Q: What does DFT-HSE06 give for hcp Tm in P6<sub>3</sub>/mmc, #194 (remark: 4f moments left out)?
A: The spin magnetic moment μ<sub>S</sub> on the thulium atom is 0.37 μB.
In experiments on it, the ordered moment is 7 μB (hexagonal, for Tm, neutron diffraction).